Computed values

We ran r2SCAN+rVV10 on the reaction B-O-H* + ZnEt2 → B-O-ZnEt* + C2H6 (next cycle's ligand exchange; following O-H* + BCl3 → O-BCl2* + HCl and then O-BCl2* + H2O → O-BCl(OH)* + HCl and then O-BCl(OH)* + H2O → O-B(OH)2* + HCl; the grafted B is bonded to one O of the surface) on α-cristobalite SiO$_{2}$(101) surface with 4.9 single silanol groups/nm² (simulation box cross-sectional area: 1.63 nm2) and found that its highest occupied level of the slab (after the step, with any gaseous product gone, relative to vacuum) is -6.63 eV, its lowest unoccupied level of the slab (after the step, with any gaseous product gone, relative to vacuum) is -1.58 eV and its change in the cell's outward dipole (after the step, with any gaseous product gone, from the surface before the step) is -0.14 e Å.
We ran r2SCAN ΔSCF on r2SCAN+rVV10 geometries on an F atom (in C4F5; bonded to C; F-C 1.37 Å; one of 3 alike) of reacted hexafluorobutadiene (split into C4F5 (on N) and F (on Si)) on amorphous Si$_{3}$N$_{4}$ with NH$_{2}$ and NH surface densities of 4.3 and 4.3 nm⁻², respectively (surface concentration Γ = 0.86 nm⁻²) (remark: not checked against measurements; one small patch, and a learned potential made the glass; the surface is metastable, as it has a lower form; other products may be lower; less sure, as electrons probably drifted into a level that the hole pulls down) and found that its core-level F 1s binding-energy shift (relative to F bonded to C in gaseous C4F6, a weighted mean over 6 such atoms) is -3.10 eV and its final-state (screening) part of the F 1s shift (relative to F bonded to C in gaseous C4F6, a weighted mean over 6 such atoms) is -1.38 eV.
When a C dangling bond back-bonded to three Si atoms near the interface of SiO$_{2}$ on the polar (0001) and (000-1) faces of 4H-SiC (0.8 Å into the 4H-SiC from interface 2, the C face, (000-1), of 4H-SiC against SiO2, total charge 0, reaction: C-F → bare C + F in a nearby bond) is calculated with HSE06 + transition-state theory with a kT/h prefactor (remark: one path at one site in one model; the products have a lower arrangement; a lower spin state wasn't relaxed; not checked against measurements), the log10 of the reverse rate per second (at 125 °C) is 9.9 and the log10 of the reverse rate per second (at 400 °C) is 11.4.
We ran rev-vdW-DF2//r2SCAN+rVV10 on the reaction CH3* + H* → CH2* + H2(g) (elimination from an adsorbed fragment; the group's H leaves with the other site's H) at two bonded surface atoms (Si-CH3 and C-H) on otherwise H-passivated 4H-SiC (11$\bar{2}$0) surface (simulation box cross-sectional area: 1.07 nm2) (remark: not checked against measurements; the path's product lies well above the lowest) and found that its reverse barrier (from the adsorbed products) is 0.24 eV.
We ran rev-vdW-DF2//r2SCAN+rVV10 on SiHCl3 adsorbed on bare wurtzite ZnO(10-10) (coverage 0.75 per nm², intact) (remark: not checked against measurements; at best metastable, as a reacted form is lower in r2SCAN+rVV10) and found that its adsorption energy (negative if bound) is -1.69 eV.
We ran r2SCAN+rVV10 on Se-substituted polar orthorhombic HfO$_{2}$ (Pca2_1) with Se on 3.12% of the anion sites (σ = 0, Hf$_{32}$O$_{62}$Se$_{2}$ simulation cell, monodomain, direction 1 = longest axis, direction 3 = +P defined from the fluorite structure) (remark: not checked against measurements) and found that its piezoelectric constant d33 is -3.1 pm/V, its piezoelectric constant d31 is -0.6 pm/V, its piezoelectric constant d32 is -4.0 pm/V, its piezoelectric constant d15 is -2.3 pm/V, its piezoelectric constant d24 is 9.3 pm/V and its piezoelectric constant d33,f of a clamped film (along c) is -4.74 pm/V.
When an H atom (neighbours Ga at 1.58 Å (which has 3 O); nearest O at 2.58 and 2.62 Å) at an O vacancy holding one H (charge -1; as H on metal; the missing O was bonded to 1 Ga and 3 Zn; nearest metals Zn at 1.7 Å, Ga at 1.9 Å, Zn at 1.9 Å, Zn at 2.0 Å and Zn at 3.5 Å) in amorphous Ga-Zn mixed oxide with a molar Ga-to-Zn ratio of 1:2 is calculated with LAK on r2SCAN geometries (remark: such values missed their lab check, which had only other elements; a learned potential made the glass; it may ionize in a larger cell; metals trap two of the electrons, and in HSE06 such forms are almost never as stable as charge +1), the quadrupole coupling C_Q of ²H is 0.068 MHz and the field-gradient asymmetry η is 0.05.
We ran DD-r2SCAN on a substitutional Pd impurity at the Ga site in gallium monoarsenide (GaAs) (net magnetization 3 μB (q = 0), 2 μB (q = -1)) (remark: the spin is unsure; such values missed their lab check) and found that its emission width at 0 K (electron capture at charge 0) is 0.11 eV and its emission width at 0 K (hole capture at charge -1) is 0.10 eV.
We ran HSE06 on a substitutional Ti impurity at the B site in c-boron nitride (charge 0, spin 1/2, about D2d symmetry, nucleus: B with 4 N at 1.52 to 1.58 Å, 2.62 Å from the atom with the most spin, mean of 8 alike) (remark: in a test radical the isotropic part was over 25% off the all-electron value) and found that its isotropic ¹¹B hyperfine coupling a is 11.9 MHz and its axial ¹¹B hyperfine coupling b (A∥ = a + 2b) is 1.40 MHz.
We ran PBEsol on diffusion of the interstitial C along the Σ9 (221)[1-10] symmetric tilt grain boundary in CsCl-type NiAl (remark: not checked against measurements) and found that its migration barrier (along [1-10]) is 0.71 eV, its migration barrier (along [11-4]) is 0.90 eV, its migration barrier in the easiest direction minus the bulk's is 0.29 eV and its migration barrier in the easiest direction minus the bulk's, plus the segregation energy is -0.77 eV.
When a substitutional As impurity at the O site in rutile tin(IV) oxide (As relaxed into a vacancy–As_i-like complex with q = +3, phonon–electron scattering omitted, directional avg.) is calculated with PBEsol (partly with r2SCAN force constants) + T-matrix and Boltzmann transport (remark: the same calculation in r2SCAN missed its lab check on dopants that give free carriers; the defect's scattering is probably a little low), the lattice thermal conductivity at 300 K (1e17 defects/cm³) is 38.3 W/(m K), the lattice thermal conductivity at 300 K (1e18 defects/cm³) is 37.6 W/(m K), the lattice thermal conductivity at 300 K (1e19 defects/cm³) is 32.5 W/(m K), the lattice thermal conductivity at 300 K (1e20 defects/cm³) is 17.4 W/(m K) and the lattice thermal conductivity at 300 K (1e21 defects/cm³) is 6.10 W/(m K).
We ran harmonic transition-state theory on rev-vdW-DF2 on IrF$_{6}$* → IrF$_{5}$* + F* on Ir(111) already carrying 15.5 × 10¹⁴ Zn adatoms/cm² (slab area 1.03 × 10⁻¹⁴ cm² per cell) (remark: this method missed its lab check on clean surfaces' barriers; may be too fast, as any rise to the separated fragments isn't counted) and found that its log10 of the forward rate constant in s⁻¹ (200 °C) is 11.1, its log10 of the forward rate constant in s⁻¹ (300 °C) is 11.5, its log10 of the forward rate constant in s⁻¹ (400 °C) is 11.7 and its log10 of the reaction probability per collision from the gas (300 °C) is 0.0.
We ran ωB97M-V//ωB97X-D3(BJ) on the gas-phase ligand exchange Co(CH2CHCH2)(CO)3 + SiCl4 → CoCl(CO)3 + SiCl3CH2CHCH2 (remark: not checked against measurements) and found that its reaction enthalpy at 298 K is -14.8 kJ/mol, its Gibbs energy of reaction at 100 °C and 1 bar is -40.5 kJ/mol, its Gibbs energy of reaction at 200 °C and 1 bar is -46.4 kJ/mol, its Gibbs energy of reaction at 300 °C and 1 bar is -52.3 kJ/mol and its Gibbs energy of reaction at 400 °C and 1 bar is -58.0 kJ/mol.
We ran r2SCAN molecular dynamics on one impact of a neutral 35 eV Ar atom on chlorine-terminated Si$_{0.5}$Ge$_{0.5}$ (100) in the 2×1 reconstruction with singly capped dimer atoms (polar angle 0°, aim offset 0.1 Å from the middle of the largest open gap between the top atoms, incoming line 1.85 Å from Ge (1.2 Å below top) and 0.23 Å from Ge (2.5 Å below top), 0 K substrate, depths below the host's highest atom, negative above it) (remark: one trajectory, not a mean) and found that its distance from the projectile to its nearest atom (at 1 fs) is 3.72 Å, its distance from the projectile to its nearest atom (at 6 fs) is 3.29 Å, its distance from the projectile to its nearest atom (at 11 fs) is 2.94 Å, its distance from the projectile to its nearest atom (at 16 fs) is 2.71 Å, its distance from the projectile to its nearest atom (at 21.1 fs) is 2.64 Å and its distance from the projectile to its nearest atom (at 26.2 fs) is 2.74 Å.
When an ordered alloy with cadmium at a site fraction x = 1/16 on the molybdenum sublattice of molybdenum (Mo) (space group Im$\bar{3}$m, No. 229) (charge-neutral Mo$_{15}$Cd cell with Pm-3m symmetry) is calculated with PBEsol, the mean lattice constant a (of the host's cell) is 3.144 Å.
When Ti on Hf's site next to Zr on Hf's site in monoclinic HfO2 (space group P21/c) (charge -1, spin 1/2, about C1 symmetry, nucleus: O with 1 Ti at 2.03 Å, 1 Zr at 2.03 Å and 1 Hf at 2.09 Å, 2.03 Å from the atom with the most spin) is calculated with HSE06, the principal ¹⁷O hyperfine value (smallest in size) is 0.96 MHz, the principal ¹⁷O hyperfine value (middle in size) is 5.45 MHz, the principal ¹⁷O hyperfine value (largest in size) is 7.05 MHz and the core-polarization part of the isotropic ¹⁷O hyperfine coupling is -0.12 MHz.
When the reaction Si-H + CH3OH → Si-OCH3 + H2 of one molecule with one Si-H bond in hydrogenated amorphous silicon carbide (SiC:H) with 42% H (modelled as Si40C44H60) (at one 1.48 Å bond picked as typical, with the attacked Si bonded to 1 H and 3 C, and the leaving H to 1 Si) is calculated with PBE0-D3(BJ) on r2SCAN+rVV10 geometries (remark: not checked against measurements; the glass is a bond-switching model), the energy of the molecule beside the bond before it reacts (relative to the free gas and the empty glass) is -0.06 eV.
When the O self-interstitial next to a substitutional Ta impurity at the Hf site in hafnium zirconate (HfZrO$_{4}$) (space group Pc, No. 7) (polar orthorhombic phase, Hf and Zr in alternate (001) planes, charge -2, spin 1/2, about C1 symmetry, nucleus: Ta with 8 O at 2.00 to 2.65 Å, part of the defect and with the most spin) is calculated with DD-PBE0 on HSE06 geometries (remark: transition-metal guests' couplings missed their lab check; the orbital term is left out, and may be large; the isotropic part lacks core polarization), the axial ¹⁸¹Ta hyperfine coupling b (A∥ = a + 2b) is 57.6 MHz.
We ran HSE06 on O at a substitutional site next to Mg at a substitutional site in diamond (carbon) (charge +1, spin 3/2, about Cs symmetry, nucleus: C with 3 C at 1.49 to 1.50 Å and 1 Mg at 2.35 Å, with the most spin) (remark: the ground state is unsure) and found that its isotropic ¹³C hyperfine coupling a is 46.0 MHz, its axial ¹³C hyperfine coupling b (A∥ = a + 2b) is 25.3 MHz, its net spin on the atom (in its Voronoi cell) is 0.646 electrons, its net s spin on the atom (in its PAW sphere) is 0.033 electrons and its net p spin on the atom (in its PAW sphere) is 0.413 electrons.
When an O atom (bonded to 3 Ga at 1.84 to 1.92 Å) in amorphous Ga-Zn mixed oxide with a molar Ga-to-Zn ratio of 5:1 (quenched, defect-free, sample ID 6) is calculated with HSE06 on r2SCAN geometries (remark: such values missed their lab check; a learned potential made the glass), the quadrupole coupling C_Q of ¹⁷O is 6.85 MHz.
When the reaction of adsorbed Al(CH$_{3}$)$_{3}$ with adsorbed CuI to form adsorbed Al(CH$_{3}$)$_{3}$I and an adsorbed copper atom on Al/Cu-terminated θ-CuAl$_{2}$(101) is calculated with rev-vdW-DF2 (remark: this method puts whole depositions too far uphill), the reaction energy (each species adsorbed separately) is 0.28 eV.
We ran r2SCAN on interstitial vanadium in tantalum(IV) carbide (TaC) (space group Fm$\bar{3}$m, No. 225) (remark: not checked against measurements) and found that its solution energy (against bulk V) is 7.68 eV.
We ran r2SCAN on an O atom (bonded to 2 In, 1 Ga and 1 Zn at 1.91 to 2.24 Å) in amorphous oxide with a metal composition of In:Ga:Zn = 3:2:1 (quenched, defect-free, sample ID 4) (remark: such values missed their lab check; a learned potential made the glass) and found that its quadrupole coupling C_Q of ¹⁷O is 3.27 MHz and its field-gradient asymmetry η is 0.14.
When Ni on Al's site in alpha-Al2O3 (space group R-3c) (charge -2, spin 1/2, about C1 symmetry, nucleus: Al with 6 O at 1.81 to 2.07 Å, 2.76 Å from the atom with the most spin) is calculated with PBEsol on HSE06 geometries (remark: the sign means little, as η is near 1), the quadrupole coupling eQVzz/h of ²⁷Al is 2.77 MHz.